Simulation summary

Formula; Space group; Method; Remark; Highest optical phonon frequency at Γ [cm^-1]
orthorhombic HfNb3N4; Pmm2; PET-MAD-S 1.6 (machine-learned potential); without LO-TO splitting; 679
Nb2CoAlS2; Pm; PET-OMat-S (machine-learned potential); without LO-TO splitting; 404